At the r2SCAN+rVV10 level, 1T'-MoTe<sub>2</sub>(001) on a Ba<sub>2</sub>ZnAs<sub>2</sub>(010) substrate (remark: this method failed a lab check: work of separation) shows an ideal work of separation (W<sub>sep</sub>) of 0.618 J m-2. At the r2SCAN+rVV10 level, Cu<sub>15</sub>Si<sub>4</sub>(110) on a FePd(001) substrate shows an ideal work of separation (W<sub>sep</sub>) of 3.79 J m-2, a shortest interatomic distance across the interface of 2.45 Å and a Φ(film) − Φ(substrate) of -0.0219 eV.